Calculated properties

r²SCAN predicts that Pd₄YSr₂Sb₃ (#115) has a Sr 4d contribution to N(E_F) in states per eV per Sr atom of 0.49, an Y 4d contribution to N(E_F) in states per eV per Y atom of 0.79, a Pd 4d contribution to N(E_F) in states per eV per Pd atom of 0.33, a Sb 5s contribution to N(E_F) in states per eV per Sb atom of 0.042 and a Sb 5p contribution to N(E_F) in states per eV per Sb atom of 0.58.
r2SCAN+rVV10 predicts that Bi₂Sc₆Sb₃Te (#12) has a Sc 3d contribution to N(E_F) in states per eV per Sc atom of 0.39, a Bi 6s contribution to N(E_F) in states per eV per Bi atom of 0.001, a Bi 6p contribution to N(E_F) in states per eV per Bi atom of 0.081, a Sb 5s contribution to N(E_F) in states per eV per Sb atom of 0.001, a Sb 5p contribution to N(E_F) in states per eV per Sb atom of 0.063 and a Te 5s contribution to N(E_F) in states per eV per Te atom of 0.002.
r²SCAN predicts that Mg2Cu4Zn3 (C2/m) has a Cu 3d contribution to N(E_F) in states per eV per Cu atom of 0.060 and a Zn 3d contribution to N(E_F) in states per eV per Zn atom of 0.006.
r2SCAN+rVV10 gives Cd₂UBa₂As₄ (#12) a Ba 5d contribution to N(E_F) in states per eV per Ba atom of 0.071, a U 6d contribution to N(E_F) in states per eV per U atom of 0.10, a U 5f contribution to N(E_F) in states per eV per U atom of 1.26, a Cd 4d contribution to N(E_F) in states per eV per Cd atom of 0.002, an As 4s contribution to N(E_F) in states per eV per As atom of 0.003 and an As 4p contribution to N(E_F) in states per eV per As atom of 0.066.
r²SCAN gives InAg₆Mg (#123) an Ag 4d contribution to N(E_F) in states per eV per Ag atom of 0.039, an In 5s contribution to N(E_F) in states per eV per In atom of 0.088 and an In 5p contribution to N(E_F) in states per eV per In atom of 0.52.
r²SCAN gives ZnRh₃Ca₃ (#63) a Ca 3d contribution to N(E_F) in states per eV per Ca atom of 0.097, a Rh 4d contribution to N(E_F) in states per eV per Rh atom of 0.59 and a Zn 3d contribution to N(E_F) in states per eV per Zn atom of 0.021.
r²SCAN predicts that Ni8Al2P (Immm) has a Ni 3d contribution to N(E_F) in states per eV per Ni atom of 0.56, an Al 3p contribution to N(E_F) in states per eV per Al atom of 0.27 and a P 3p contribution to N(E_F) in states per eV per P atom of 0.27.
r²SCAN gives MgY₄ (#139) an Y 4d contribution to N(E_F) in states per eV per Y atom of 0.84.
r²SCAN predicts that Y5ScPd6 (Immm) has an Y 4d contribution to N(E_F) in states per eV per Y atom of 0.67, a Sc 3d contribution to N(E_F) in states per eV per Sc atom of 0.71 and a Pd 4d contribution to N(E_F) in states per eV per Pd atom of 0.17.
r2SCAN+rVV10 gives Y10Sb3Te3 (P-62m) an Y 4d contribution to N(E_F) in states per eV per Y atom of 0.63, a Sb 5s contribution to N(E_F) in states per eV per Sb atom of 0.004, a Sb 5p contribution to N(E_F) in states per eV per Sb atom of 0.071, a Te 5s contribution to N(E_F) in states per eV per Te atom of 0.005 and a Te 5p contribution to N(E_F) in states per eV per Te atom of 0.061.
r²SCAN gives InPt₂Sr (#166) a Sr 4d contribution to N(E_F) in states per eV per Sr atom of 0.23, a Pt 5d contribution to N(E_F) in states per eV per Pt atom of 0.23, an In 5s contribution to N(E_F) in states per eV per In atom of 0.062 and an In 5p contribution to N(E_F) in states per eV per In atom of 0.39.
r²SCAN predicts that NbZrGe₂Sb₂ (#99) has a Zr 4d contribution to N(E_F) in states per eV per Zr atom of 0.52, a Nb 4d contribution to N(E_F) in states per eV per Nb atom of 0.57, a Ge 4s contribution to N(E_F) in states per eV per Ge atom of 0.012, a Ge 4p contribution to N(E_F) in states per eV per Ge atom of 0.10, a Sb 5s contribution to N(E_F) in states per eV per Sb atom of 0.010 and a Sb 5p contribution to N(E_F) in states per eV per Sb atom of 0.13.
r²SCAN predicts that Sr2PtAu2 (C2/m) has a Sr 4d contribution to N(E_F) in states per eV per Sr atom of 0.29, a Pt 5d contribution to N(E_F) in states per eV per Pt atom of 0.20 and an Au 5d contribution to N(E_F) in states per eV per Au atom of 0.055.
r²SCAN gives AlZn₂Fe₆ (#12) a Fe 3d contribution to N(E_F) in states per eV per Fe atom of 0.56, a Zn 3d contribution to N(E_F) in states per eV per Zn atom of 0.021 and an Al 3p contribution to N(E_F) in states per eV per Al atom of 0.32.
r²SCAN gives La21Mn8Sn7C12 (Fm-3m) a La 5d contribution to N(E_F) in states per eV per La atom of 0.92, a La 4f contribution to N(E_F) in states per eV per La atom of 0.075, a Mn 3d contribution to N(E_F) in states per eV per Mn atom of 0.74, a Sn 5s contribution to N(E_F) in states per eV per Sn atom of 0.007, a Sn 5p contribution to N(E_F) in states per eV per Sn atom of 0.25 and a C 2p contribution to N(E_F) in states per eV per C atom of 0.19.
r²SCAN gives ZnFe₉Si₂ (#139) a Fe 3d contribution to N(E_F) in states per eV per Fe atom of 0.61, a Zn 3d contribution to N(E_F) in states per eV per Zn atom of 0.014 and a Si 3p contribution to N(E_F) in states per eV per Si atom of 0.23.
r²SCAN predicts that In₃Ni₁₂Mo (#123) has a Mo 4d contribution to N(E_F) in states per eV per Mo atom of 0.65, a Ni 3d contribution to N(E_F) in states per eV per Ni atom of 0.50, an In 5s contribution to N(E_F) in states per eV per In atom of 0.052 and an In 5p contribution to N(E_F) in states per eV per In atom of 0.12.
r²SCAN predicts that Al₂Zn₁₀Ca (#69) has a Ca 3d contribution to N(E_F) in states per eV per Ca atom of 0.36, a Zn 3d contribution to N(E_F) in states per eV per Zn atom of 0.006 and an Al 3p contribution to N(E_F) in states per eV per Al atom of 0.23.
r2SCAN+rVV10 gives Pt2Te2Se (R-3m) a Pt 5d contribution to N(E_F) in states per eV per Pt atom of 0.18, a Te 5s contribution to N(E_F) in states per eV per Te atom of 0.015, a Te 5p contribution to N(E_F) in states per eV per Te atom of 0.35 and a Se 4p contribution to N(E_F) in states per eV per Se atom of 0.13.
r²SCAN predicts that Bi₂Pt₇PdSb₂ (#139) has a Pd 4d contribution to N(E_F) in states per eV per Pd atom of 0.99, a Pt 5d contribution to N(E_F) in states per eV per Pt atom of 0.49, a Bi 6s contribution to N(E_F) in states per eV per Bi atom of 0.049, a Bi 6p contribution to N(E_F) in states per eV per Bi atom of 0.44, a Sb 5s contribution to N(E_F) in states per eV per Sb atom of 0.045 and a Sb 5p contribution to N(E_F) in states per eV per Sb atom of 0.42.
r²SCAN predicts that SnIr₂BaSb (#11) has a Ba 5d contribution to N(E_F) in states per eV per Ba atom of 0.54, an Ir 5d contribution to N(E_F) in states per eV per Ir atom of 0.80, a Sn 5s contribution to N(E_F) in states per eV per Sn atom of 0.048, a Sn 5p contribution to N(E_F) in states per eV per Sn atom of 0.56, a Sb 5s contribution to N(E_F) in states per eV per Sb atom of 0.059 and a Sb 5p contribution to N(E_F) in states per eV per Sb atom of 0.40.
r²SCAN gives InCuPt₁₄ (#38) a Pt 5d contribution to N(E_F) in states per eV per Pt atom of 1.38, a Cu 3d contribution to N(E_F) in states per eV per Cu atom of 0.22, an In 5s contribution to N(E_F) in states per eV per In atom of 0.083 and an In 5p contribution to N(E_F) in states per eV per In atom of 0.15.
r²SCAN predicts that Sn₂PtSrGe (#107) has a Sr 4d contribution to N(E_F) in states per eV per Sr atom of 0.16, a Pt 5d contribution to N(E_F) in states per eV per Pt atom of 0.18, a Sn 5s contribution to N(E_F) in states per eV per Sn atom of 0.046, a Sn 5p contribution to N(E_F) in states per eV per Sn atom of 0.24, a Ge 4s contribution to N(E_F) in states per eV per Ge atom of 0.014 and a Ge 4p contribution to N(E_F) in states per eV per Ge atom of 0.30.
r²SCAN predicts that Mg4Zn2In (R-3m) has a Zn 3d contribution to N(E_F) in states per eV per Zn atom of 0.005, an In 5s contribution to N(E_F) in states per eV per In atom of 0.13 and an In 5p contribution to N(E_F) in states per eV per In atom of 0.36.
r²SCAN predicts that Rh₂PdTe₂ (#72) has a Pd 4d contribution to N(E_F) in states per eV per Pd atom of 0.14, a Rh 4d contribution to N(E_F) in states per eV per Rh atom of 0.39, a Te 5s contribution to N(E_F) in states per eV per Te atom of 0.031 and a Te 5p contribution to N(E_F) in states per eV per Te atom of 0.19.
r²SCAN predicts that GaIrTa (#187) has a Ta 5d contribution to N(E_F) in states per eV per Ta atom of 0.55, an Ir 5d contribution to N(E_F) in states per eV per Ir atom of 0.27, a Ga 4s contribution to N(E_F) in states per eV per Ga atom of 0.015 and a Ga 4p contribution to N(E_F) in states per eV per Ga atom of 0.16.
r²SCAN gives Hf₂GeAs (#166) a Hf 5d contribution to N(E_F) in states per eV per Hf atom of 0.58, a Ge 4s contribution to N(E_F) in states per eV per Ge atom of 0.010, a Ge 4p contribution to N(E_F) in states per eV per Ge atom of 0.13, an As 4s contribution to N(E_F) in states per eV per As atom of 0.008 and an As 4p contribution to N(E_F) in states per eV per As atom of 0.13.
r²SCAN gives Ga₂Nb₅Sb (#140) a Nb 4d contribution to N(E_F) in states per eV per Nb atom of 0.31, a Ga 4s contribution to N(E_F) in states per eV per Ga atom of 0.001, a Ga 4p contribution to N(E_F) in states per eV per Ga atom of 0.035, a Sb 5s contribution to N(E_F) in states per eV per Sb atom of 0.002 and a Sb 5p contribution to N(E_F) in states per eV per Sb atom of 0.022.
r²SCAN predicts that Ga₃InPt₂Ca₂ (#8) has a Ca 3d contribution to N(E_F) in states per eV per Ca atom of 0.31, a Pt 5d contribution to N(E_F) in states per eV per Pt atom of 0.20, an In 5s contribution to N(E_F) in states per eV per In atom of 0.055, an In 5p contribution to N(E_F) in states per eV per In atom of 0.42, a Ga 4s contribution to N(E_F) in states per eV per Ga atom of 0.054 and a Ga 4p contribution to N(E_F) in states per eV per Ga atom of 0.41.
r²SCAN gives Al₅Zn₂La (#71) a La 5d contribution to N(E_F) in states per eV per La atom of 0.87, a La 4f contribution to N(E_F) in states per eV per La atom of 0.21, a Zn 3d contribution to N(E_F) in states per eV per Zn atom of 0.023 and an Al 3p contribution to N(E_F) in states per eV per Al atom of 0.25.
r²SCAN predicts that Zr₄Hf₅Sc₂ (#12) has a Sc 3d contribution to N(E_F) in states per eV per Sc atom of 1.13, a Hf 5d contribution to N(E_F) in states per eV per Hf atom of 1.14 and a Zr 4d contribution to N(E_F) in states per eV per Zr atom of 1.42.
r2SCAN+rVV10 predicts that SnSb₃Se₆ (#11) has a Sn 5s contribution to N(E_F) in states per eV per Sn atom of 0.27, a Sn 5p contribution to N(E_F) in states per eV per Sn atom of 0.11, a Sb 5s contribution to N(E_F) in states per eV per Sb atom of 0.13, a Sb 5p contribution to N(E_F) in states per eV per Sb atom of 0.042 and a Se 4p contribution to N(E_F) in states per eV per Se atom of 0.36.